DFT (PBEsol) predicts that the (110) surface of potassium palladium selenide (K2Pd3Se4) [Fmmm] (slab thickness = 10.9 Å) has a surface energy per unit area of 0.79 J/m^2. PET-MAD-S 1.6 (machine-learned potential) gives the Mn (0001) surface [P6_3/mmc] (slab thickness = 15.9 Å) a surface energy per unit area of 3.11 J/m^2. r2SCAN meta-GGA gives the Cd3Hg2SeTe4 (11-20) surface [R3m] (slab thickness = 4.5 Å) a surface energy per unit area of 0.19 J/m^2. HSE06 hybrid DFT predicts that the (110) surface of Sr5MgIn4 intermetallic [P4/mmm] (slab thickness = 5.7 Å) (remark: doubtful: it includes the strain energy of another functional's geometry) has a surface energy per unit area of 0.54 J/m^2. optB86b-vdW predicts that the (100) surface of SrMg2PtGe [I4mm] (8.8 Å film) (remark: doubtful: it includes the strain energy of another functional's geometry) has a surface energy per unit area of 1.13 J/m^2. HISS predicts that the (100) surface of Y2Co2Zn [Immm] (6.1 Å film) (remark: doubtful: it includes the strain energy of another functional's geometry) has a surface energy per unit area of 1.54 J/m^2. DFT-LDA predicts that the (10-10) surface of cesium bismuth fluoride (Cs2BiF6) [P-3m1] (slab thickness = 11.2 Å) (remark: doubtful: it includes the strain energy of another functional's geometry) has a surface energy per unit area of 0.22 J/m^2. DFT (PBEsol) predicts that the (101) surface of Sr8Ag intermetallic [I4/mmm] (slab thickness = 8.4 Å) has a surface energy per unit area of 0.37 J/m^2. DFT (PBEsol) gives the (100) surface of HfPt8 intermetallic [I4/mmm] (slab thickness = 4.2 Å) a surface energy per unit area of 2.53 J/m^2. HISS predicts that the (10-10) surface of Sc2Co3Ga intermetallic [P6_3/mmc] (slab thickness = 8.6 Å) (remark: doubtful: it includes the strain energy of another functional's geometry) has a surface energy per unit area of 1.59 J/m^2. r2SCAN+rVV10 predicts that the (100) surface of Zr2RhAu6 intermetallic [C2/m] (slab thickness = 12.0 Å) (remark: doubtful: it includes the strain energy of another functional's geometry) has a surface energy per unit area of 1.61 J/m^2. HSE06 hybrid DFT predicts that the (010) surface of ScHf2NiCu2Al3 [Amm2] (5.6 Å film) (remark: doubtful: it includes the strain energy of another functional's geometry) has a surface energy per unit area of 2.24 J/m^2. DFT (PBEsol) predicts that the (100) surface of Ag4Al5 [I4/mmm] (12.8 Å film) has a surface energy per unit area of 0.97 J/m^2. HSE06 hybrid DFT gives the (11-20) surface of scandium telluride (ScTe) [P6_3/mmc] (slab thickness = 8.1 Å) (remark: doubtful: it includes the strain energy of another functional's geometry) a surface energy per unit area of 0.68 J/m^2. HSE06 hybrid DFT predicts that the (100) surface of silver mercury aluminum sulfide (AgHg2AlS4) [I-42m] (slab thickness = 8.6 Å) has a surface energy per unit area of 0.34 J/m^2. DFT (PBEsol) gives the (010) surface of indium aluminum antimonide (InAl2Sb3) [Imm2] (slab thickness = 13.3 Å) a surface energy per unit area of 0.62 J/m^2.